* fourth transition state in the aqueous cleavage of the Si-O bond of Si(OH)2F-OSiH3 (a cluster model of SiO2) by water (helped by H2SO4), 3 further explicit waters, etchant at 1 mol/L, its parts already together, associative path; at this point: Si-O breaks: B3LYP-D4/C-PCM Si-O distance (bond to the leaving group) 2.289 Å, magnitude of the imaginary frequency 143 cm-1
* amorphous HfO₂ with 6.7 OH per 100 Å² of surface, reaction O-H* + HfCpCl3 → O-HfCl3* + CpH (HfCpCl3 = trichloro(cyclopentadienyl)hafnium) at a full inhibitor layer of (dimethylamino)trimethylsilane (bound by SiMe3(NMe2) + H* → SiC3H9* + C2H7N; 2.5 per nm²), less one molecule per cell,, 1.19 nm² cell, gas at 10 Pa: transition-state theory on HSE06-D3(BJ)//r2SCAN+rVV10 (remark: not checked against measurements; one patch of a glass that a learned potential made; with estimated vibrations) log10 of the net rate per site in s⁻¹, ignoring competing reactions (150 °C) -1.5, log10 of the net rate per site in s⁻¹, ignoring competing reactions (250 °C) 0.2, log10 of the net rate per site in s⁻¹, ignoring competing reactions (350 °C) -0.2